Compound	Space group	Method	Volume [Å³/atom]
Pb3Sn2Se2S3	No. 12	PBEsol	25.9